First-principles data

Formula  System  Functional  Remark  Result
SiO$_{2}$(001) (P4$_{1}$2$_{1}$2) covered by trigonal Co$_{2}$AlSi$_{2}$(11-20)  -  r2SCAN+rVV10 with HSE06 band edges  this method failed a lab check: a barrier's change between two metals on one substrate  electron barrier 3.55 eV; hole barrier 4.01 eV
SrHfO$_{3}$–KNbO$_{3}$ heterointerface, coherently strained to (001)-oriented NdScO$_{3}$  -  a dielectric-dependent hybrid + spin-orbit coupling  -  hole barrier from the first layer into the second -0.504 eV; calculated first layer's gap 6.321 eV; calculated second layer's gap 2.856 eV
P-4m2 AlGaAs2(112) [zincblende (110)] on Fm-3m SrTe(100)  -  r2SCAN+rVV10  -  work of separation 0.35 J/m²; shortest distance across 2.81 Å; interface dipole 1.06 eV
Im-3 IrP3(100) on R-3m LiCoO2(10-14)  -  r2SCAN+rVV10  -  work of separation 1.47 J/m²; shortest distance across 1.67 Å; interface dipole 1.08 eV
a-Al$_{2}$O$_{3}$/crystalline Nb$_{3}$HfC$_{4}$ interface, with 4.5 O/nm² at the interface  -  r2SCAN with HSE06 band edges  a learned potential made the glass; doubtful  hole barrier 4.096 eV
orthorhombic BaB$_{2}$Se$_{6}$(001) covered by cubic Au(111)  -  r2SCAN+rVV10 with HSE06 band edges  this method failed a lab check: a barrier's change between two metals on one substrate  electron barrier 1.20 eV; hole barrier 1.39 eV
Bi substituting for As or P at the In$_{0.5}$Ga$_{0.5}$As/InP(001) interface  2D concentration of 0.72×10¹⁴ atoms per cm²  r2SCAN meta-GGA  -  segregation energy (from the interior of InP) -0.04 eV; segregation energy (from the interior of In0.5Ga0.5As) 0.05 eV; shift of the band offsets (In0.5Ga0.5As less InP) 0.00 eV
cubic GaP(110)/cubic GaAs(110) stack  -  r2SCAN+rVV10 with dielectric-dependent hybrid r2SCAN band edges  this method missed its lab check  conduction offset (film less substrate) 0.39 eV